r2SCAN gives substitutional germanium (Ge_Ga) with additional hydrogen near the a-HfO2/a-InGaZnO4 heterointerface (2.9 Å into the amorphous InGaZnO4 from interface 1) (remark: one site in one model; this method missed its lab check) a d(O-H), q = +2 of 0.991 Å, a harmonic ν(O-H) at charge state +2 of 3231 1/cm, an anharmonic O-H stretch LVM frequency, charge state +2 of 2914 1/cm, a harmonic O–²H stretching frequency, charge state +2 of 2352 1/cm and an O-D stretch frequency including anharmonicity, defect charge +2 of 2186 1/cm.
r2SCAN gives N on O's site with added H near the interface of amorphous HfO2 on amorphous In3GaZn2O8 (0.5 Å into the amorphous In3GaZn2O8 from interface 1) (remark: one site in one model; the passivant doesn't stay bonded at the defect; this method missed its lab check) a d(O-H), q = +6 of 0.968 Å, a harmonic ν(O-H) at charge state +6 of 3714 1/cm, an anharmonic O-H stretch LVM frequency, charge state +6 of 3536 1/cm, a harmonic O–²H stretching frequency, charge state +6 of 2704 1/cm and an O-D stretch frequency including anharmonicity, defect charge +6 of 2609 1/cm.